First-principles data

## dimerized silicon (100)-(2×1) with one Si–H bond per dimer atom, reaction Si-H* + MgCp2 → Si-C5H5* + MgH(C5H5) (ligand's swap with surface hydrogen), in-plane supercell area of 1.18 nm²
transition-state theory on HSE06-D3(BJ)//r2SCAN+rVV10 results
remark: not checked against measurements
log10(k<sub>f</sub>/s⁻¹) at 100 °C starting from the adsorbed pre-reaction complex: -7.4
log10(k<sub>f</sub>/s⁻¹) at 200 °C starting from the adsorbed pre-reaction complex: -3.1
log10(k<sub>f</sub>/s⁻¹) at 300 °C starting from the adsorbed pre-reaction complex: -0.3
log10(k<sub>f</sub>/s⁻¹) at 400 °C starting from the adsorbed pre-reaction complex: 1.6

## α-cristobalite SiO2(101) with 4.9 single silanols per nm², reaction Si-O-H* + LaCp3 → Si-O-La(C5H5)2* + CpH (next cycle's ligand exchange; following O-H* + SiCl4 → O-SiCl3* + HCl and then O-SiCl3* + H2O → O-SiCl2(OH)* + HCl and then O-SiCl2(OH)* + H2O → O-SiCl(OH)2* + HCl and then O-SiCl(OH)2* + H2O → O-Si(OH)3* + HCl; the grafted Si is bonded to one O of the surface), 1.63 nm² cell
transition-state theory on r2SCAN+rVV10 results
remark: this method missed its lab check on barriers; the products lie above the transition state
log10(k<sub>f</sub>/s⁻¹) at 100 °C starting from the adsorbed pre-reaction complex: 6.1
log10(k<sub>f</sub>/s⁻¹) at 200 °C starting from the adsorbed pre-reaction complex: 7.6
log10(k<sub>f</sub>/s⁻¹) at 300 °C starting from the adsorbed pre-reaction complex: 8.5
log10(k<sub>f</sub>/s⁻¹) at 400 °C starting from the adsorbed pre-reaction complex: 9.2

## (0001) surface of β-Si<sub>3</sub>N<sub>4</sub> covered with NH<sub>2</sub> (6.0 nm⁻²) and NH (6.0 nm⁻²), reaction N-H* + YCp3 → N-Y(C5H5)2* + CpH (first ligand exchange), in-plane supercell area of 1.50 nm²
transition-state theory on HSE06-D3(BJ)//r2SCAN+rVV10 with a ωB97M-V cluster correction results
remark: r2SCAN+rVV10 missed its lab check on barriers
log10(k<sub>f</sub>/s⁻¹) at 100 °C starting from the adsorbed pre-reaction complex: -12.2
log10(k<sub>f</sub>/s⁻¹) at 200 °C starting from the adsorbed pre-reaction complex: -7.0
log10(k<sub>f</sub>/s⁻¹) at 300 °C starting from the adsorbed pre-reaction complex: -3.6
log10(k<sub>f</sub>/s⁻¹) at 400 °C starting from the adsorbed pre-reaction complex: -1.2

## clean Ge(001)-(2×1) surface, reaction H2S(g) → SH* + H* (dissociative adsorption) at the two atoms of one dimer (bare Ge and bare Ge), A = 2.56 nm² per surface cell
transition-state theory on r2SCAN+rVV10 results
remark: this method missed its lab check on barriers
lg(k/s⁻¹), adsorbed state → TS, at 300 °C: 10.1
lg(k/s⁻¹), adsorbed state → TS, at 400 °C: 10.4
lg(k/s⁻¹), adsorbed state → TS, at 500 °C: 10.6

## otherwise clean Si0.5Ge0.5(001)-2×1, strained to the lattice of Si (−2.0%), reaction BCl* → B* + Cl* (decomposition of an adsorbed fragment; the group's Cl moves to a surface Si atom that is two bonds from its site) bridging the two atoms of one dimer (Si and Si), 2.36 nm² cell
transition-state theory on rev-vdW-DF2//r2SCAN+rVV10 results
remark: r2SCAN+rVV10 missed its lab check on barriers; may be too high, as neighbouring dimers tilt alike at a saddle; one random arrangement of the alloy
log10 k (k in s⁻¹) at 400 °C: 5.5
log10 k (k in s⁻¹) at 600 °C: 7.1
log10 k (k in s⁻¹) at 800 °C: 8.1
log10 k (k in s⁻¹) at 1000 °C: 8.8